Computed values

Formula  Space group  System  Theory  Remark  Result
ferroelectric orthorhombic HfO2  -  vacancy on the oxygen sublattice paired with a vacancy on the oxygen sublattice, charge -1, spin 1/2, on the O site with 4 Hf at a mean 2.18 Å and the O site with 4 Hf at a mean 2.18 Å, about C1 symmetry, nucleus: Hf with 6 O at 2.09 to 2.33 Å, 3.39 Å from the atom with the most spin  DFT-HSE06  this charge is never the stable one; the electron may be partly the host's own  net unpaired spin inside the atomic Voronoi polyhedron 0.085 electrons; p-orbital spin population in the atom's PAW sphere 0.001 electrons; d-projected spin magnetization within the atom's PAW sphere 0.059 electrons
an O vacancy with added 2 F near the interface of amorphous Al2O3 on amorphous InGaZnO4  -  6.6 Å into the amorphous InGaZnO4 from interface 2  HISS  one site in one model; shallow levels aren't counted  lowest-formation-energy charge state across the whole amorphous InGaZnO4 band gap 0.00 e
the gas-phase reaction Al(C2H5)2(acac) → AlH(C2H5)(acac) + C2H4  -  acac: acetylacetonate  optB88-vdW//PBE0-D3(BJ)  not checked against measurements  ΔH_rxn at 298 K 112.7 kJ/mol
V_O point defect at the 180° DW on (010) in o-Hf0.5Zr0.5O2 (Pca2_1)  -  tetragonal pattern preserved, polar layers aligned, layered cation ordering along c, charge state +2, defect at (0.25, 0.25, 0.25) in the nonpolar parent cell, 4-fold coordinated O site, one defect per 53 Å² of wall area  r2SCAN on r2SCAN+rVV10 geometries  not checked against measurements; the wall slides freely from some places; uncorrected for its images' field, which can attract the wall  defect binding energy at the domain wall, where positive values favor binding 0.694 eV
wurtzite GaN co-doped with Mg (16.7% of cation sites) and Zr (16.7% of cation sites)  -  σ = 0, Ga32Mg8Zr8N48 SQS (one configuration), lowest path found for P reversal of 48 f.u., no constraint on the path  DFT-PBEsol  not checked against measurements  transition-state energy for polarization switching, relative to the initial polar state 84.2 meV per formula unit
zincblende GaAs  F-43m  phosphorus replacing gallium, q = +2, no scattering by free electrons or holes  HSE06 (partly with r2SCAN force constants) + T-matrix and Boltzmann transport  the same calculation in r2SCAN missed its lab check on dopants that give free carriers; the defect's scattering is probably a little low  n_defect for a 10% reduction in κ_L at 300 K 2.7e+19 per cm³; n_defect for a 50% reduction in κ_L at 300 K 5.4e+20 per cm³
gas-phase reaction MoMeCl5 → MoCl5 + Me  -  -  CCSD(T)//PBE0-D3(BJ)  -  bond dissociation enthalpy at 298 K 61.1 kJ/mol
Na–V pair (neutral atoms, isolated)  -  energetically lowest electronic state obtained  scalar-relativistic r2SCAN  -  energy of the highest occupied orbital at an internuclear distance of 0.45 Å -4.95 eV; energy of the highest occupied orbital at an internuclear distance of 0.5 Å -4.80 eV; energy of the highest occupied orbital at an internuclear distance of 0.6 Å -4.58 eV; energy of the highest occupied orbital at an internuclear distance of 0.7 Å -4.56 eV; energy of the highest occupied orbital at an internuclear distance of 0.8 Å -4.38 eV; energy of the highest occupied orbital at an internuclear distance of 0.9 Å -3.71 eV
α-AlF3(01-12) decorated with a single added AlF3 unit  -  ligand transfer F* + HCl → Cl* + HF, which hands Cl to the added Al atom (originally bonded to 5 F), 1.92 nm² slab cell  r2SCAN+rVV10  -  bond distance of the new Cl–Al bond in the final state 2.06 Å
α-cristobalite SiO2(101) surface with a single-silanol density of 4.9 nm⁻²  -  reaction O-Co(C5H5)* + H2O + H2O → O-Co(OH)* + CpH + H2O (co-reactant's ligand exchange; following O-H* + CoCp2 → O-Co(C5H5)* + CpH; the grafted Co is bonded to one O and one OH of the surface), in-plane supercell area 1.63 nm²  r2SCAN+rVV10  the reference surface isn't in its lowest form; the reference surface relaxed to a lower form  length of the longest of 5 scissile Co–C bonds in the TS geometry 2.09 Å; lower bound on the imaginary mode frequency at the first-order saddle point 993 cm^-1
ZrCl4 adsorbed on Ir(111), with a quarter layer of O in fcc hollows (2×2)  -  coverage 0.98 per nm², intact  r2SCAN+rVV10  -  Q_Bader(adsorbate), net 0.17 e; ΔΦ_ads 0.28 eV
amorphous InGaZnO_x (In/Ga/Zn molar ratio 10/1/1)  -  In atom (neighbours O at 2.04, 2.07, 2.13 and 2.53 Å; H at 1.84 Å; nearest metal In at 3.22 Å; 1.84 Å from the defect) at an O vacancy holding one H (charge +1; as H on metal; the missing O was bonded to 3 In and 1 Zn; nearest metals In at 2.1 Å, In at 2.2 Å, Zn at 2.4 Å, In at 2.8 Å and In at 3.4 Å)  LAK on r2SCAN geometries  such values missed their lab check, which had only other elements; a learned potential made the glass; the sign means little, as η is near 1  quadrupole coupling constant C_Q of ¹¹⁵In 179 MHz; η_Q 0.97
monoclinic Ga2O3  -  interstitial hydrogen paired with a vacancy on the gallium sublattice, charge -2, on the Ga site with 4 O at 1.84 to 1.87 Å, the Ga site with 4 O at 1.84 to 1.87 Å and the Ga site with 4 O at 1.84 to 1.87 Å, atom: O with 3 Ga at 1.89 to 1.94 Å, 2.0 Å from the defect  r2SCAN ΔSCF  such values missed their lab check  O 1s core-level shift relative to the same site in the perfect crystal -1.83 eV; ΔE_B(O 1s) relative to the perfect-crystal O site average -1.73 eV; initial-state term of ΔE_B(O 1s) (defective minus perfect crystal, same site) -1.90 eV; screening contribution to the O 1s binding-energy shift with respect to the corresponding site in the pristine crystal 0.07 eV
amorphous In-Ga oxide (In:Ga = 1:1)  -  O atom (bonded to 2 In and 1 Ga; 3.92 Å from the defect) at interstitial H (charge -1; as H on metal; nearest metals Ga at 1.6 Å, In at 1.9 Å, Ga at 2.7 Å, In at 2.9 Å and Ga at 3.0 Å)  HSE06 on r2SCAN geometries  such values missed their lab check; a learned potential made the glass; usually not the lowest form at this charge  ¹⁷O NMR quadrupolar coupling parameter C_Q 3.31 MHz
low-k organosilicate glass (SiCOH) with a 1:1 CH3:Si ratio (Si22C22O33H66 supercell)  -  reaction Si-CH3 + H2O → Si-OH + CH4 of one molecule with one Si-CH3 bond, attack at the Si of one SiO3C1 unit, 1.84 Å bond taken as typical, leaving C attached to 3 H and 1 Si at 109°, 111° and 113° to this bond  rev-vdW-DF2 on r2SCAN+rVV10 geometries  barely checked against measurements; the glass is a bond-switching model; probably about 0.2 eV too low, to judge by coupled cluster on molecules  barrier height ΔE‡ relative to the infinitely separated molecule and glass 1.87 eV; ΔE‡ relative to the molecule's lowest minimum beside the bond 1.85 eV
elementary step NH3* + I* ⟶ NH2* + HI* on Ni-terminated δ-phase Ni2Si(100) (axes b < a < c)  -  -  rev-vdW-DF2  not checked against measurements  reaction energy E_rxn, non-interacting separate adsorbates 1.66 eV
bare Ru(0001)  -  reaction Ru(EtCp)(dmpd) → C14H19Ru* + H* (by C-H scission; Ru(EtCp)(dmpd) = (2,4-dimethylpentadienyl)(ethylcyclopentadienyl)ruthenium) at a full inhibitor layer of butanethiol (bound by BuSH → C4H9S* + ½ H2; 5.7 per nm²), 1.57 nm² cell, gas at 10 Pa  transition-state theory on optB88-vdW//r2SCAN+rVV10  not checked against measurements; a surface atom is drawn up, over an unknown barrier; from a constrained structure, not a true saddle; with estimated vibrations  Arrhenius activation energy of the reaction from the adsorbed state at 250 °C 4.98 eV; log10 of the rate constant from the adsorbed state in s⁻¹ at 250 °C -34.0; log10 of the reactive sticking coefficient at 250 °C -47.3
lanthanum-doped wurtzite Ga0.75Sc0.25N (8.33% of cation sites)  -  zero stress, single Ga32Sc12La4N48 SQS, homogeneous polarization switching via the nonpolar h-BN-like phase  r2SCAN+rVV10  -  mean distance moved by the anions relative to the cations 1.193 Å; effective anion charge averaged over the switching path -3.00 e
Mo-site Fe in free-standing 2H-MoTe2 single layer  -  -  dielectric-dependent range-separated hybrid r2SCAN  such values missed their lab check  double donor level (2+/1+) above E_v -0.08 eV; double donor level (2+/1+) below E_c 1.98 eV; absolute (+2/+1) transition level (vacuum level = 0) -5.48 eV; donor level (1+/0) above E_v 0.51 eV; donor level (1+/0) below E_c 1.39 eV; absolute (+1/0) transition level (vacuum level = 0) -4.88 eV
bimolecular gas-phase exchange Rh(CH2CHCH2)3 + AlI3 → Rh(CH2CHCH2)2I + Al(CH2CHCH2)I2  -  -  ωB97M-V//ωB97X-D3(BJ)  not checked against measurements  enthalpy change at 298 K from the separated reactants to the singlet activated complex of step 1 of 2 -47.0 kJ/mol
the aqueous equilibrium [Cd(H2O)7]²⁺ + NO3⁻ ⇌ [Cd(NO3)(H2O)5]⁺ + 2 H2O  -  ligand, in any protonation state: nitrate  r2SCAN-D4/SMD//B3LYP-D4 with no outer waters  the same calculation in ωB97M-V/SMD missed its lab check; the method's mean absolute error on like measurements is 8.8 log units  log stability constant (log₁₀ K) at 25 °C 3.5
the gas-phase reaction Al(Me-amd)3 + H2O → Al(OH)(Me-amd)2 + HMe-amd  -  Me-amd: N,N'-dimethylacetamidinato  PBE0-D3(BJ)  not checked against measurements; the saddle lies below the separated products; the reactants first form a complex; the barrier from the reactants' complex may be much higher  Δ‡H (one step, 298 K, from separated reactants) -31.7 kJ/mol; ΔS_act at 298 K, 1 bar (one step, reactants at infinite separation) -203 J/(mol K)
bixbyite In2O3  Ia-3  interstitial silver  r2SCAN with HSE06 band edges  a lower state may be missing; less sure for a partly filled d or f shell; an unsure finite-size correction; the carriers may be the host's own; a charge may not be stable; the host's gap may be too narrow  triple donor level (3+/2+) above E_v 0.47 eV; triple donor level (3+/2+) below E_c 2.13 eV
monolayer HfS2 supported by a polar CuInP2S6 monolayer  -  √3×√3/1×1 supercell, twist angle 30°, polar layer strained to match, its polarization pointing toward HfS2, which is on its Cu side  r2SCAN+rVV10  not checked against measurements  interlayer adhesion energy 17.65 meV Å⁻²; distance from the top atomic plane of the lower layer to the bottom atomic plane of the upper layer 3.070 Å; step in the planar-averaged electrostatic potential, upper vacuum minus lower 0.559 V; number of electrons transferred per unit area from the polar layer to HfS2 0.39 ×10¹² cm⁻²